reaction Mo(N(CH3)2)4* → Mo(N(CH3)2)3* + N(CH3)2* on Si-terminated tetragonal MoSi2(112) precovered with 4.8 I per nm², periodic surface cell of 1.65 square nanometres / r2SCAN+rVV10//rev-vdW-DF2 (remark: the same calculation in rev-vdW-DF2 missed its lab check on clean surfaces' barriers; the surface itself rearranges; the layer rearranges into a higher form than its reference, and a lower one may exist; any barrier to entering the layer is left out; only an estimate, as no saddle converged) / energy of the transition state relative to the gas-phase reactant: -0.51 eV